Calculated properties

According to GGA-PBEsol, Na2ZnGeSeS3 (space group Cm) has a ΔHf of -0.76 eV per atom.
According to r²SCAN, MgIn2SiO6 (space group R-3) has a ΔHf of -2.31 eV per atom.
According to r²SCAN, Zn2Hf2SO5 (space group No. 1) has a ΔHf of -2.57 eV per atom.
According to HSE, BaPd2Zn (space group R-3m) has a ΔHf of -0.70 eV per atom.
According to SevenNet-l3i5 (machine-learned potential), MgGa2Te3Se (space group No. 1) has a ΔHf of -0.56 eV per atom.
At the GGA-PBEsol level, Hf2Pd (space group No. 139) shows a ΔHf of -0.52 eV per atom.
At the r2SCAN+D4 level, BaInBO3F2 (space group No. 176) shows a ΔHf of -2.96 eV per atom.
At the PET-OMat-S (machine-learned potential) level, Zr4Co4ZnAg (space group No. 12) shows a ΔHf of -0.28 eV per atom.
According to MACE-MPA-0 (machine-learned potential), TaCr2Mn (space group No. 216) has a ΔHf of 0.00 eV per atom.
At the HSE level, Y3CuAl3Sn2 (space group P-62m) shows a ΔHf of -0.65 eV per atom.
According to HSE, Mo4InGeC2 (space group P-6m2) (remark: doubtful: it includes the strain energy of another functional's geometry) has a ΔHf of -0.06 eV per atom.
According to GGA-PBEsol, CsLaSTe (space group No. 160) has a ΔHf of -1.66 eV per atom.
At the LAK level, Ti6Se5O (space group No. 189) (remark: doubtful: it includes the strain energy of another functional's geometry) shows a ΔHf of -1.17 eV per atom.
According to PBEsol+SOC, CaCuTeF (space group No. 129) has a ΔHf of -1.86 eV per atom.
At the MS0 level, LaCuOTe (lanthanum copper oxytelluride) (space group No. 129) shows a ΔHf of -2.03 eV per atom.
According to HSE, CsSbI6 (space group No. 166) has a ΔHf of -0.61 eV per atom.
According to r²SCAN, Ga5AlN6 (space group No. 157) has a ΔHf of -0.82 eV per atom.
At the rMS-RPBEl level, MgGa2SeS2Te (space group No. 1) shows a ΔHf of -0.72 eV per atom.
At the GAM level, CsNaSe (space group No. 129) shows a ΔHf of -0.92 eV per atom.
According to GGA-PBEsol, Zr2ZnC (space group No. 194) has a ΔHf of -0.55 eV per atom.
According to GGA-PBEsol, GaAlP2 (space group Pmm2) has a ΔHf of -0.49 eV per atom.
According to SevenNet-l3i5 (machine-learned potential), BaZn2MgSi2O8 (space group No. 147) has a ΔHf of -2.48 eV per atom.
According to HSE, BaLaNb2O6 (space group No. 123) has a ΔHf of -2.84 eV per atom.
At the HSE level, BaGeF (space group No. 166) shows a ΔHf of -2.25 eV per atom.
At the SCAN level, HfZrCN (space group Pmma) shows a ΔHf of -1.41 eV per atom.
At the r²SCAN level, Ca2Cu2SbAs (space group No. 74) shows a ΔHf of -0.78 eV per atom.
According to GGA-PBEsol, ScZrSi2P2 (space group No. 99) has a ΔHf of -0.79 eV per atom.
According to r²SCAN, CrCu3TeSe3 (space group R3m) has a ΔHf of -0.32 eV per atom.
At the GGA-PBEsol level, ordered Ta1.5Nb1.5Ru (space group No. 107) shows a ΔHf of -0.21 eV per atom.
According to MACE-MPA-0 (machine-learned potential), Sc2MnAgC (space group No. 123) has a ΔHf of -0.34 eV per atom.
According to HSE, Mg2GeTe4 (space group No. 121) has a ΔHf of -0.59 eV per atom.
At the PET-OMAD-S (machine-learned potential) level, Zn2Sn2Bi3As (space group No. 5) shows a ΔHf of 0.05 eV per atom.